Task: estimate the r2SCAN+D3(BJ) result for rhombohedral Al2MgSe4 (space group R-3m).
Answer: volume 23.7 A^3/atom

Q: What does CHGNet 0.3.0 (machine-learned potential) give for CGaNb2 MAX phase (under biaxial strain of +2.4% in the (10-10) plane)?
A: The volume is 14.9 A^3/atom.

Task: estimate the DFT (PBEsol) result for trigonal F6LiPdRb (space group P312).
Answer: volume 16.3 A^3/atom

Q: What does HSEsol+SOC give for tetragonal As2BaNiPt (space group I-4m2)?
A: The volume is 20.6 A^3/atom.

Q: What does DFT (PBEsol) give for monoclinic Pb2SeSnTe2 (space group Cm)?
A: The volume is 30.9 A^3/atom.

Task: estimate the HSE06 hybrid DFT result for monoclinic ordered W0.2Mo0.8 (space group C2/m).
Answer: volume 15.5 A^3/atom

Task: estimate the HSE06 hybrid DFT result for monoclinic F5SrZn (space group C2/c).
Answer: volume 16.1 A^3/atom

Task: estimate the PBEsol+D3 result for orthorhombic AsCa2ClMg2Se2 (space group Imm2).
Answer: volume 22.7 A^3/atom